Calculated properties

Task: estimate the an independent-particle absorption spectrum (r2SCAN+rVV10, shifted to HSE06's gap) result for Hg4SbCl5 in P1.
Answer: 589 nm birefringence 2.513, refractive index at a wavelength of 589 nm 3.41 and calculated absorption onset offset E_onset − Eg 0.04 eV

Q: What does r2SCAN give for Sc2(CN2)3 in C2/m (gap: own, wavelength: 589, thickness: 500)?
A: The 589 nm birefringence is 1.065 and the Abbe's number is 10.4.

Task: estimate the an independent-particle absorption spectrum (r2SCAN+rVV10, shifted to HSE06's gap) result for Ba2 Cu1 Na1 O4 in I4/mmm.
Answer: 589 nm birefringence 0.315, refractive index at a wavelength of 589 nm 2.13 and calculated absorption onset offset E_onset − Eg 0.54 eV

Q: What does an independent-particle absorption spectrum (r2SCAN, shifted to HSE06's gap) give for N2 O3 Zr3 in Cmcm?
A: The 589 nm birefringence is 0.189, the refractive index at a wavelength of 589 nm is 2.32 and the calculated absorption onset offset E_onset − Eg is 0.14 eV.